Simulation summary

Q: What does PET-MAD-S 1.6 (machine-learned potential) give for Pb3S2Se (Immm, #71) (uniaxial [100] strain of -0.75%)?
A: The volume is 28 Å³ per atom.